Calculated properties

At the HSE06+D3 level, ZnS2C2O6F6 [R-3] shows a mean electron effective mass of 1.62 electron masses.
At the PET-MAD-S 1.6 (machine-learned potential) level, K₅H₄F [Immm, #71] shows a formation energy of -0.82 eV per atom.
According to HSEsol, Ba₂AgZn₄Ge₃ [P-4m2, #115] has a density of states within about 0.4 eV of the Fermi level of 0.278 states/eV per atom.
At the PBEsol level, a neutral Ir vacancy in Ca₂Ir₂GeSi [P4mm, #99] (24-atom cell, from the pure elements) shows a formation energy of 1.94 eV.
At the optB86b-vdW level, a 2D slab of CaZnAsCl [R-3m, #166] (1 layer) shows a mean electron effective mass of 0.09 electron masses.
According to HISS, a (1 1 0) slab of ScPtGaAl [Cmc2₁, #36] (11.5 Å film) has a density of states within about 0.2 eV of the Fermi level of 0.376 states/eV per atom.
According to SG4, the (11-20) surface of CaPtAs [P-6m2] (8.4 Å film) (remark: doubtful: it includes the strain energy of another functional's geometry) has a surface energy of 1.08 J/m².
At the MS0 level, Se replacing Te in AgTeF₆ [P-31c, #163] (1 in 4) shows a density of states within about 0.4 eV of the Fermi level of 0.190 states/eV per atom.
According to r2SCAN, a neutral Ni vacancy in NiAlSn [F-43m, #216] (24-atom cell) has a density of states within about 0.4 eV of the Fermi level of 0.329 states/eV per atom.
At the PBEsol level, a thin (001)-oriented layer of Ir₂Ni (about 12 Å thick ({110} on the underlying cubic axes)) shows a work function of 4.78 eV.
According to HISS, As replacing Si (site 2 of 3) in Sr₂Pd₃ZnSi₄ [P-4m2, #115] (25% As) has a density of states within about 0.4 eV of the Fermi level of 0.321 states/eV per atom.
At the r2SCAN level, a (1 0 0) slab of CaNiAsN [P4/nmm, #129] (7.3 Å film) shows a surface energy of 1.20 J/m².
At the PBEsol level, Ru₂AlSi [P4/mmm, #123] shows a volume of 12.7 Å³ per atom.
At the r2SCAN+rVV10 level, a 2D slab of CrAlSe₃ [Cmc2₁, #36] (2 layers) shows a mean distance to the nearest neighbour of 2.403 Å, a height between the outermost atoms of 16.81 Å and a mean spacing of the layers of 9.694 Å.
According to LDA, Fe replacing Ir in Ba₂Ir₃O₉ [I23, #197] (1 in 6) has a density of states within about 0.4 eV of the Fermi level of 0.601 states/eV per atom, a spin polarisation near the Fermi level of -4.24 %, a net spin moment of the cell of 2.156 μB and a largest spin moment on one atom of 1.983 μB.
According to PBEsol, a neutral Al vacancy (site 2 of 5) in TiAl [P3m1, #156] (40-atom cell) has a density of states within about 0.4 eV of the Fermi level of 0.868 states/eV per atom.